DFT results

[r2SCAN+rVV10] 5-layer stack of H-MoTe2 in AbA BcB CaC BcB CaC stacking, sites lettered from the bottom, anions in capitals (remark: not checked against measurements): conduction band minimum at 0.60 of the way along Γ–K relative to the top vacuum level = -4.021 eV, contribution of layer 1 from the bottom to the conduction band minimum = 19 %, contribution of layer 2 from the bottom to the conduction band minimum = 31 %, contribution of layer 3 from the bottom to the conduction band minimum = 24 %, contribution of layer 4 from the bottom to the conduction band minimum = 20 %, contribution of layer 5 from the bottom to the conduction band minimum = 6 %